First-principles data

| formula | symmetry | case | functional | remark | result |
|---|---|---|---|---|---|
| monoclinic hafnium oxide | - | osmium incorporated on the hafnium sublattice, charge +1, spin 3/2, about C1 symmetry, nucleus: O with 3 Hf at 2.06 to 2.13 Å, 2.77 Å from the atom with the most spin | DD-PBE0 on HSE06 geometries | - | Fermi contact hyperfine coupling a_iso of ¹⁷O -4.33 MHz; anisotropic part b of the ¹⁷O hyperfine interaction (A∥ = a_iso + 2b) -1.99 MHz; ¹⁷O quadrupole coupling constant 1.73 MHz; spin density integrated over the atom's Voronoi cell 0.035 electrons |
| monoclinic zirconia | P2_1/c | fluorine incorporated on the oxygen sublattice neighboring titanium incorporated on the zirconium sublattice, charge 0, spin 1/2, on the O site with 3 Zr at a mean 2.09 Å, about C1 symmetry, nucleus: O with 3 Zr at 2.15 to 2.27 Å and 1 Ti at 2.16 Å, 2.16 Å from the atom with the most spin | HSE | - | Fermi contact hyperfine coupling a_iso of ¹⁷O 2.25 MHz; anisotropic part b of the ¹⁷O hyperfine interaction (A∥ = a_iso + 2b) -1.56 MHz; ¹⁷O quadrupole coupling constant -0.85 MHz; asymmetry parameter η 0.89; spin density integrated over the atom's Voronoi cell 0.009 electrons; integrated p spin density inside the atomic PAW sphere -0.001 electrons |
| alpha-Al2O3 | R-3c | Cl on O's site next to Ge on Al's site, charge +1, spin 1/2, about C1 symmetry, nucleus: O with 3 Al at 1.85 to 2.01 Å and 1 Ge at 2.18 Å, 2.18 Å from the atom with the most spin | r²SCAN on HSE06 geometries | this charge is never the stable one; in a test radical the isotropic part was over 25% off the all-electron value | Fermi contact hyperfine coupling a_iso of ¹⁷O -55.5 MHz; anisotropic part b of the ¹⁷O hyperfine interaction (A∥ = a_iso + 2b) -12.2 MHz |